Computed values

Within transition-state theory with Eckart tunneling on PW6B95-D3(BJ)//ωB97X-D3(BJ) (ωB97X-V for some structures), the gas-phase reaction Ru(cymene) + Si(NH2)4 → RuH(NHSi(NH2)3)(cymene) (second reactant: a molecular model of an amino group; surface modeled: silicon nitride; cymene: p-cymene) (remark: not checked against measurements; another of the model's groups binds in the highest saddle, which may lie too low; needs a change of spin, so may be far slower; overstated, as the saddle lies below the reactants) is found to have a log10 k (k in cm³ molecule⁻¹ s⁻¹, 100 °C, singlet path, high-pressure limit) of -9.6, a log10 k (k in cm³ molecule⁻¹ s⁻¹, 200 °C, singlet path, high-pressure limit) of -9.5, a log10 k (k in cm³ molecule⁻¹ s⁻¹, 300 °C, singlet path, high-pressure limit) of -9.6 and a log10 k (k in cm³ molecule⁻¹ s⁻¹, 400 °C, singlet path, high-pressure limit) of -10.2.
Within HSE06, O vacancy with 2 added F atoms near the amorphous HfO2/amorphous InGaZnO4 interface (within non-crystalline InGaZnO4, 6.3 Å from interface no. 1) (remark: one site in one model; a nearby site is lower; a lower state of another sort isn't counted; a lower structure may be missing; not checked against measurements) is found to have an E_bind (>0 if bound) with respect to 2 separate F_i at 5.0 Å inside a-InGaZnO4, E_F at the a-InGaZnO4 valence-band maximum of 2.43 eV and a BE (positive if bound) vs. 2 separate interstitial F 5.0 Å into a-InGaZnO4, E_F at the a-InGaZnO4 gap centre of 2.43 eV.
Within r2SCAN, an O atom (bonded to 4 In; 3.35 Å from the defect) at an O vacancy (charge 0; the missing O was bonded to 1 In, 1 Ga and 1 Zn; nearest metals Zn at 1.5 Å, Ga at 1.7 Å, In at 2.1 Å, Ga at 2.9 Å and Zn at 3.5 Å) in amorphous In-Ga-Zn-O (In:Ga:Zn = 2:1:1) (remark: not checked against measurements; a learned potential made the glass; with the core hole its sign may differ) is found to have an O 1s BE shift (initial state only) vs. mean O BE of the defect-free film of 0.03 eV and a change in the atom's initial-state O 1s binding energy on introducing the defect of 0.01 eV.
Within r2SCAN, a Ga atom (bonded to 4 O; 3.00 Å from the defect) at an O vacancy (charge 0; the missing O was bonded to 1 Ga and 2 Zn; nearest metals Ga at 1.4 Å, Zn at 1.8 Å, Zn at 1.9 Å, Ga at 2.9 Å and Ga at 3.0 Å) in amorphous InGaZnO4 (cooled at 3 K/ps) (remark: not checked against measurements; a learned potential made the glass; with the core hole its sign may differ) is found to have a Ga 1s BE shift (initial state only) vs. mean Ga BE of the defect-free film of 0.12 eV and a change in the atom's initial-state Ga 1s binding energy on introducing the defect of -0.06 eV.
The reaction Sn (adatom) + Ga (top layer) → Sn (top layer) + Ga (adatom) (an adatom's exchange into the top layer) on GaSb(110) surface without adsorbates (in-plane supercell area 1.58 nm²) was studied in RPBE//r2SCAN+rVV10 (remark: not checked against measurements), where its E_a equals 0.95 eV and its E_a,rev equals 1.11 eV.
Within r2SCAN, an O atom (bonded to 1 Ga and 2 Zn; 3.56 Å from the defect) at interstitial H (charge +1; as a hydroxyl; nearest metals Zn at 2.4 Å, Zn at 2.6 Å, Zn at 2.6 Å, Zn at 3.0 Å and Ga at 3.0 Å) in amorphous Ga-Zn oxide (Ga:Zn = 1:5) (remark: such values missed their lab check; a learned potential made the glass) is found to have a nuclear quadrupole coupling constant C_Q of ¹⁷O of 5.10 MHz and an electric field gradient asymmetry parameter of 0.67.
a freestanding (110)-oriented monoclinic Hf0.5Zr0.5O2 (P21/c) thin film with a thickness of 8 cation layers (alternating Hf and Zr planes, 2 H2O adsorbed per 38 Å² cell on each surface) was studied in r2SCAN+rVV10 (remark: not checked against measurements), where its ⟨d_M–H2O⟩ for 1-coordinate surface H2O equals 2.25 Å and its mean Bader charge of surface μ_1-H2O equals 0.01 e.
Within PBEsol + Landauer transport, the (112) symmetric tilt grain boundary about the [1-10] axis in θ-CuAl2, with Mn replacing Cu (1.21 solute atoms/nm²) (remark: the same calculation in r2SCAN missed its lab check on pure metals' clean boundaries; may include another fault beside the boundary; a lower structure may exist; the functionals differ widely on the added resistance; what a magnetic solute adds depends strongly on the functional; the functionals differ on the solute's moment; may not be converged; its magnetic state is unsure) is found to have a RA_↑ of 1.54 fΩ m² and a spin-resolved specific resistance (spin down) of 1.54 fΩ m².
V_O defect in amorphous In-Ga-Zn oxide, In/Ga/Zn = 1/3/6 (S8 (154-atom structural model)) was studied in DD-PBE0 + transition-state theory with r2SCAN prefactors (remark: a learned potential made the glass; not checked against measurements), where its log₁₀(D / cm² s⁻¹) in charge state +2 at 100 °C equals -16.6, its log₁₀(D / cm² s⁻¹) in charge state +2 at 200 °C equals -13.4, its log₁₀(D / cm² s⁻¹) in charge state +2 at 300 °C equals -11.3 and its log₁₀(D / cm² s⁻¹) in charge state +2 at 400 °C equals -9.8.
Within harmonic transition-state theory on optB88-vdW//rev-vdW-DF2, SiCl2N(CH3)2* dissociation to N(CH3)2* + SiCl2* on NiSi2(111)-Si (remark: the same calculation in rev-vdW-DF2 missed its lab check on barriers) is found to have a log10 k_f(200 °C) in s⁻¹ of 6.0, a log10 k_f(300 °C) in s⁻¹ of 7.0, a log10 k_f(400 °C) in s⁻¹ of 7.6 and a 300 °C reverse rate constant per site at unit coverages, log10(k/s⁻¹) of 7.9.
gaseous Co(SiCl3)(CO)4 (name: tetracarbonyl(trichlorosilyl)cobalt) was studied in ωB97X-D3(BJ), where its largest C–Co–Si bond angle equals 180 degrees.
Within optB88-vdW//rev-vdW-DF2, CHCCC* → CHC* + C2* on Mo(110) (remark: the same calculation in rev-vdW-DF2 missed its lab check) is found to have an intrinsic activation energy of the surface step, from the adsorbed reactant of 0.56 eV.
vapor-phase S2F2 splitting into two neutral SF species (parent molecule: disulfur difluoride) was studied in r2SCAN-D4//ωB97X-D3(BJ) (remark: not checked against measurements), where its BDE(0 K) equals 3.54 eV.
Within B2GP-PLYP-D3(BJ)//ωB97X-D3(BJ), gaseous SiMe2(nPr) (name: dimethyl(propyl)silicon) (remark: not checked against measurements) is found to have a vertical ionization potential of 7.04 eV, an adiabatic ionization potential of 5.99 eV, a vertical EA of 0.20 eV and an anion vertical detachment energy of 1.39 eV.
Within transition-state theory on HSE06-D3(BJ)//r2SCAN+rVV10, the reaction O-H* + AlMe2(OiPr) → O-AlMe(OiPr)* + CH4 (AlMe2(OiPr) = isopropoxodimethylaluminium) at a full inhibitor layer of bis(dimethylamino)dimethylsilane (bound by SiMe2(NMe2)2 + H* → SiC4H12N* + C2H7N; 1.8 per nm²) on OH-terminated amorphous Al2O3 (7.2 OH nm⁻²) (in-plane cell area 1.11 nm², pressure of the gas 10 Pa) (remark: not checked against measurements; one patch of a glass that a learned potential made; the slab has a lower form; with estimated vibrations) is found to have an Arrhenius parameter E_a for the rate constant from the adsorbed state at 250 °C of 1.02 eV, a log10(k/s⁻¹) from the adsorbed state at 250 °C of 3.2, a lg(k_rev/s⁻¹), T = 250 °C of -4.6 and a log10 of the reaction probability at 250 °C of -0.3.
Within CCSD(T)//ωB97X-D3(BJ), dissociative electron attachment to gas-phase SiFCl yielding F⁻ and SiCl (remark: not checked against measurements) is found to have an E_th (thermochemical, 0 K) of 3.00 eV.
the process H2O2 + SiHF2(OH) → H2O + SiF2(OH)2 in the aqueous phase (1 M undissociated species in pure water, implicit solvent only) was studied in DLPNO-CCSD(T)/CBS//B3LYP-D4 plus ωB97M-V/SMD solvation (remark: checked against only a few measurements), where its free-energy change ΔG from reactants to products at 25 °C equals -456.4 kJ/mol.
the reactant complex of the gas-phase protolysis MoH2Cp2 + CH3OH → MoH2(CH3O)Cp + CpH (S = 0) was studied in ωB97M-V//ωB97X-D3(BJ) (remark: not checked against measurements), where its ΔH_298 with respect to the isolated reactants equals -29.3 kJ/mol.
Within PBEsol ΔSCF on r2SCAN+rVV10 geometries, a surface Si atom (bonded to O and 2 C, and to O of the adsorbate; 1.4 Å below the adsorbate-free surface's top heavy atom) beside reacted benzaldehyde (turned into C8H9O (with CH3 from the slab, on Si)) on α-cristobalite SiO2(101) slab terminated by 2.4 Me3SiO and 2.4 OH groups per nm² of surface (adsorbed at an areal density of 0.61/nm²) (remark: its lab check passed, but had no case like this; one of several forms of this termination; other products may be lower) is found to have a Si 2p3/2 BE (vs. E_vac of the adsorbate-free surface, one-point calibration to experiment) of 106.12 eV and a silicon 2p3/2 core-electron binding energy shift (ΔCEBE) from the same level in the substrate of -1.46 eV.
Within r2SCAN, an O vacancy holding one H (charge 0; as H on metal; the missing O was bonded to 2 Ga and 1 Zn; nearest metals Ga at 1.8 Å, Ga at 2.1 Å, Zn at 2.4 Å, Ga at 3.6 Å and Ga at 3.6 Å) in amorphous Ga-Zn-O with Ga:Zn = 2:1 (remark: not checked against measurements; a learned potential made the glass; it may ionize in a larger cell; this form is never the stable one in HSE06) is found to have an rms width of the whole ESR spectrum from In, Ga and H hyperfine coupling of 148.0 mT, a standard deviation of the full EPR spectrum due to In, Ga and H hyperfine splittings excluding the largest-contributing nucleus of 12.5 mT and a spin participation number divided by the number of atoms in the cell (N ≈ 170) of 0.024.
the decomposition CO2* → CO* + O* over MnP-structured RhSi (011), Si termination, axes b < a < c was studied in optB88-vdW//rev-vdW-DF2 (remark: not checked against measurements), where its ΔE_r (each adsorbed species calculated separately) equals 0.31 eV.
Within scalar-relativistic r2SCAN, an isolated pair of neutral Al and Cl atoms (lowest electronic state found, spin-unrestricted) is found to have a net number of unpaired spins at a separation of 0.125 Å of 0.00, a net number of unpaired spins at a separation of 0.15 Å of 0.00, a net number of unpaired spins at a separation of 0.2 Å of 0.00, a net number of unpaired spins at a separation of 0.25 Å of 0.00, a net number of unpaired spins at a separation of 0.3 Å of 2 and a net number of unpaired spins at a separation of 0.35 Å of 2.
Within harmonic transition-state theory on rev-vdW-DF2, iodine transfer to the surface (SiI4* → SiI3* + I*) on tetragonal MoSi2(112) with Si termination and an initial Si adatom density of 7.3 nm⁻² (slab cell with a surface area of 1.24 nm²) (remark: this method missed its lab check on clean surfaces' barriers; the search may have missed a lower arrangement of the layer) is found to have a log10 k_f(200 °C) in s⁻¹ of 9.7, a log10 k_f(300 °C) in s⁻¹ of 10.3, a log10 k_f(400 °C) in s⁻¹ of 10.7 and a log10 of the reaction probability per gas-surface collision at 300 °C of -0.1.
The reaction Si-CH3 + HF → Si-F + CH4 of one molecule with one Si-CH3 bond in a-SiC:H (42 at.% H, Si40C44H60) (at a representative 1.88 Å Si–C bond, with the attacked Si coordinated by 4 C, and the leaving C by 3 H and 1 Si at 106°, 108° and 120° to that bond) was studied in rev-vdW-DF2 on r2SCAN+rVV10 geometries (remark: the same calculation in r2SCAN+rVV10 missed its lab check on reaction energies; the glass is a bond-switching model), where its E(reacted glass) + E(gas-phase by-product) − E(pristine glass) − E(gas-phase reactant) equals -1.58 eV.